Calculated properties

amorphous As5Se50Te45 / r²SCAN+rVV10 (remark: a learned potential made the glass) / harmonic heat capacity (500 K) 0.245 J/(g K) / harmonic heat capacity (600 K) 0.246 J/(g K)
amorphous Al68Mg23Si9 oxide / r²SCAN+rVV10 (remark: a learned potential made the glass) / harmonic heat capacity (500 K) 1.03 J/(g K) / harmonic heat capacity (600 K) 1.08 J/(g K)
amorphous C$_{62}$B$_{38}$ (mass density 3.042 g cm⁻³) / r²SCAN+rVV10 (remark: a learned potential made the glass; the glass is under strong stress) / harmonic heat capacity (100 K) 0.0897 J/(g K) / harmonic heat capacity (150 K) 0.238 J/(g K) / harmonic heat capacity (200 K) 0.423 J/(g K) / harmonic heat capacity (250 K) 0.619 J/(g K) / harmonic heat capacity (300 K) 0.809 J/(g K) / harmonic heat capacity (400 K) 1.14 J/(g K)
amorphous C$_{0.51}$H$_{0.49}$ (mass density 1.513 g cm⁻³) / r²SCAN+rVV10 (remark: a learned potential made the glass) / harmonic heat capacity (100 K) 0.339 J/(g K) / harmonic heat capacity (150 K) 0.547 J/(g K) / harmonic heat capacity (200 K) 0.748 J/(g K) / harmonic heat capacity (250 K) 0.949 J/(g K) / harmonic heat capacity (300 K) 1.15 J/(g K) / harmonic heat capacity (400 K) 1.54 J/(g K)
amorphous Ni$_{67}$Ir$_{22}$Ta$_{11}$ / DFT (r2SCAN) (remark: a learned potential made the glass; some cells are partly ordered) / harmonic heat capacity (500 K) 0.240 J/(g K) / harmonic heat capacity (600 K) 0.242 J/(g K)
amorphous SiO$_{2}$-P$_{2}$O$_{5}$-K$_{2}$O (molar ratio 66.7:20:13.3) / r²SCAN+rVV10 (remark: a learned potential made the glass) / harmonic heat capacity (500 K) 0.931 J/(g K) / harmonic heat capacity (600 K) 0.988 J/(g K)
amorphous Ge$_{40}$Se$_{60}$ / r²SCAN+rVV10 (remark: a learned potential made the glass) / harmonic heat capacity (500 K) 0.320 J/(g K) / harmonic heat capacity (600 K) 0.322 J/(g K)
amorphous TiO$_{2}$-La$_{2}$O$_{3}$-Al$_{2}$O$_{3}$ (molar ratio 72.6:19.7:7.6) / r²SCAN+rVV10 (remark: a learned potential made the glass) / harmonic heat capacity (500 K) 0.602 J/(g K) / harmonic heat capacity (600 K) 0.623 J/(g K)
amorphous CaO-SiO$_{2}$ (molar ratio 50:50) / r²SCAN+rVV10 (remark: a learned potential made the glass) / harmonic heat capacity (100 K) 0.296 J/(g K) / harmonic heat capacity (150 K) 0.451 J/(g K) / harmonic heat capacity (200 K) 0.569 J/(g K) / harmonic heat capacity (250 K) 0.660 J/(g K) / harmonic heat capacity (300 K) 0.732 J/(g K) / harmonic heat capacity (400 K) 0.835 J/(g K)
amorphous Si55N22H17O6 at 2.617 g/cm³ / r²SCAN+rVV10 (remark: a learned potential made the glass) / harmonic heat capacity (500 K) 0.986 J/(g K) / harmonic heat capacity (600 K) 1.05 J/(g K)
amorphous C$_{62}$Si$_{38}$ (mass density 2.567 g cm⁻³) / r²SCAN+rVV10 (remark: a learned potential made the glass) / harmonic heat capacity (500 K) 1.06 J/(g K) / harmonic heat capacity (600 K) 1.13 J/(g K)
amorphous Ni66Hf28Si6 / DFT (r2SCAN) (remark: a learned potential made the glass) / harmonic heat capacity (100 K) 0.171 J/(g K) / harmonic heat capacity (150 K) 0.217 J/(g K) / harmonic heat capacity (200 K) 0.239 J/(g K) / harmonic heat capacity (250 K) 0.251 J/(g K) / harmonic heat capacity (300 K) 0.258 J/(g K) / harmonic heat capacity (400 K) 0.265 J/(g K)
amorphous Hf$_{0.67}$Y$_{0.33}$O$_{1.29}$N$_{0.36}$ / r²SCAN+rVV10 (remark: a learned potential made the glass) / harmonic heat capacity (100 K) 0.128 J/(g K) / harmonic heat capacity (150 K) 0.188 J/(g K) / harmonic heat capacity (200 K) 0.234 J/(g K) / harmonic heat capacity (250 K) 0.268 J/(g K) / harmonic heat capacity (300 K) 0.293 J/(g K) / harmonic heat capacity (400 K) 0.324 J/(g K)
amorphous Si$_{0.68}$Ca$_{0.32}$O$_{0.55}$N$_{0.76}$ / r²SCAN+rVV10 (remark: a learned potential made the glass) / harmonic heat capacity (500 K) 0.909 J/(g K) / harmonic heat capacity (600 K) 0.963 J/(g K)
amorphous HfO$_{2}$-Ta$_{2}$O$_{5}$ (molar ratio 74.2:25.8) / r²SCAN+rVV10 (remark: a learned potential made the glass) / harmonic heat capacity (100 K) 0.120 J/(g K) / harmonic heat capacity (150 K) 0.176 J/(g K) / harmonic heat capacity (200 K) 0.220 J/(g K) / harmonic heat capacity (250 K) 0.253 J/(g K) / harmonic heat capacity (300 K) 0.278 J/(g K) / harmonic heat capacity (400 K) 0.311 J/(g K)
amorphous Ge$_{44}$Se$_{33}$Si$_{23}$ / r²SCAN+rVV10 (remark: a learned potential made the glass) / harmonic heat capacity (100 K) 0.224 J/(g K) / harmonic heat capacity (150 K) 0.284 J/(g K) / harmonic heat capacity (200 K) 0.318 J/(g K) / harmonic heat capacity (250 K) 0.339 J/(g K) / harmonic heat capacity (300 K) 0.352 J/(g K) / harmonic heat capacity (400 K) 0.366 J/(g K)
amorphous Fe64B19Al17 / DFT (r2SCAN) (remark: a learned potential made the glass) / harmonic heat capacity (500 K) 0.552 J/(g K) / harmonic heat capacity (600 K) 0.563 J/(g K)
amorphous In$_{2}$O$_{3}$-SnO$_{2}$-SiO$_{2}$ (molar ratio 32.5:51.7:15.9) / r²SCAN+rVV10 (remark: a learned potential made the glass) / harmonic heat capacity (100 K) 0.166 J/(g K) / harmonic heat capacity (150 K) 0.244 J/(g K) / harmonic heat capacity (200 K) 0.304 J/(g K) / harmonic heat capacity (250 K) 0.350 J/(g K) / harmonic heat capacity (300 K) 0.384 J/(g K) / harmonic heat capacity (400 K) 0.428 J/(g K)
amorphous Ga$_{2}$O$_{3}$-GeO$_{2}$ (molar ratio 65.3:34.7) / r²SCAN+rVV10 (remark: a learned potential made the glass) / harmonic heat capacity (100 K) 0.203 J/(g K) / harmonic heat capacity (150 K) 0.305 J/(g K) / harmonic heat capacity (200 K) 0.385 J/(g K) / harmonic heat capacity (250 K) 0.447 J/(g K) / harmonic heat capacity (300 K) 0.494 J/(g K) / harmonic heat capacity (400 K) 0.556 J/(g K)
amorphous Al$_{0.53}$Mg$_{0.47}$O$_{1.1}$N$_{0.11}$ / r²SCAN+rVV10 (remark: a learned potential made the glass) / harmonic heat capacity (500 K) 1.05 J/(g K) / harmonic heat capacity (600 K) 1.10 J/(g K)
amorphous Si91B9 oxide / r²SCAN+rVV10 (remark: a learned potential made the glass; the cells have voids) / harmonic heat capacity (500 K) 0.984 J/(g K) / harmonic heat capacity (600 K) 1.05 J/(g K)
amorphous Si$_{0.7}$Ca$_{0.24}$B$_{0.06}$O$_{0.41}$N$_{0.88}$ / r²SCAN+rVV10 (remark: a learned potential made the glass) / harmonic heat capacity (500 K) 0.930 J/(g K) / harmonic heat capacity (600 K) 0.990 J/(g K)
amorphous Fe$_{59}$Zr$_{17}$Si$_{15}$Ta$_{9}$ / DFT (r2SCAN) (remark: a learned potential made the glass; some cells are partly ordered) / harmonic heat capacity (100 K) 0.202 J/(g K) / harmonic heat capacity (150 K) 0.270 J/(g K) / harmonic heat capacity (200 K) 0.305 J/(g K) / harmonic heat capacity (250 K) 0.325 J/(g K) / harmonic heat capacity (300 K) 0.336 J/(g K) / harmonic heat capacity (400 K) 0.349 J/(g K)
amorphous C85Si9N6 at 3.176 g/cm³ / r²SCAN+rVV10 (remark: a learned potential made the glass; the glass is under strong stress) / harmonic heat capacity (500 K) 1.15 J/(g K) / harmonic heat capacity (600 K) 1.30 J/(g K)
amorphous Al$_{2}$O$_{3}$-SiO$_{2}$-ZrO$_{2}$ (molar ratio 66.7:23.3:10) / r²SCAN+rVV10 (remark: a learned potential made the glass) / harmonic heat capacity (500 K) 0.950 J/(g K) / harmonic heat capacity (600 K) 1.00 J/(g K)
amorphous Y86La8Al6 oxide / r²SCAN+rVV10 (remark: a learned potential made the glass) / harmonic heat capacity (100 K) 0.191 J/(g K) / harmonic heat capacity (150 K) 0.290 J/(g K) / harmonic heat capacity (200 K) 0.362 J/(g K) / harmonic heat capacity (250 K) 0.411 J/(g K) / harmonic heat capacity (300 K) 0.444 J/(g K) / harmonic heat capacity (400 K) 0.485 J/(g K)
amorphous As31Ge7Se62 / r²SCAN+rVV10 (remark: a learned potential made the glass) / harmonic heat capacity (500 K) 0.317 J/(g K) / harmonic heat capacity (600 K) 0.318 J/(g K)
amorphous ZnO-In$_{2}$O$_{3}$-Ga$_{2}$O$_{3}$-SnO$_{2}$ (molar ratio 65.4:13.6:9.9:11.1) / r²SCAN+rVV10 (remark: a learned potential made the glass) / harmonic heat capacity (100 K) 0.202 J/(g K) / harmonic heat capacity (150 K) 0.290 J/(g K) / harmonic heat capacity (200 K) 0.356 J/(g K) / harmonic heat capacity (250 K) 0.404 J/(g K) / harmonic heat capacity (300 K) 0.439 J/(g K) / harmonic heat capacity (400 K) 0.482 J/(g K)
amorphous As18Ge14Ga6Se62 / r²SCAN+rVV10 (remark: a learned potential made the glass) / harmonic heat capacity (100 K) 0.220 J/(g K) / harmonic heat capacity (150 K) 0.266 J/(g K) / harmonic heat capacity (200 K) 0.288 J/(g K) / harmonic heat capacity (250 K) 0.300 J/(g K) / harmonic heat capacity (300 K) 0.307 J/(g K) / harmonic heat capacity (400 K) 0.315 J/(g K)
amorphous Se$_{71}$Ge$_{23}$Si$_{6}$ / r²SCAN+rVV10 (remark: a learned potential made the glass) / harmonic heat capacity (500 K) 0.326 J/(g K) / harmonic heat capacity (600 K) 0.329 J/(g K)
amorphous Si$_{0.62}$B$_{0.38}$O$_{0.53}$N$_{0.86}$ / r²SCAN+rVV10 (remark: a learned potential made the glass) / harmonic heat capacity (100 K) 0.208 J/(g K) / harmonic heat capacity (150 K) 0.365 J/(g K) / harmonic heat capacity (200 K) 0.510 J/(g K) / harmonic heat capacity (250 K) 0.639 J/(g K) / harmonic heat capacity (300 K) 0.751 J/(g K) / harmonic heat capacity (400 K) 0.927 J/(g K)
amorphous Si$_{0.62}$Ca$_{0.26}$B$_{0.12}$O$_{0.82}$N$_{0.57}$ / r²SCAN+rVV10 (remark: a learned potential made the glass) / harmonic heat capacity (100 K) 0.250 J/(g K) / harmonic heat capacity (150 K) 0.401 J/(g K) / harmonic heat capacity (200 K) 0.529 J/(g K) / harmonic heat capacity (250 K) 0.635 J/(g K) / harmonic heat capacity (300 K) 0.724 J/(g K) / harmonic heat capacity (400 K) 0.856 J/(g K)